First-principles data

HSE06 run on intermetallic NiAl5, thin film exposing the (110) face, about 8 Å thick, with Co for the outermost Al (remark: doubtful) finished: vacuum work function = 4.10 eV
PBEsol+SOC run on DyNiSb2 in P4/nmm, (100) surface, 4.3 Å film finished: vacuum work function = 4.06 eV
PBEsol run on intermetallic Ir8Cu in I4/mmm, No. 139, (110)-oriented surface, 22.9 Å film finished: vacuum work function = 5.68 eV
vdW-DF2 run on Au5Zn2 in C2/c, (001) surface, 11.0 Å film finished: vacuum work function = 4.66 eV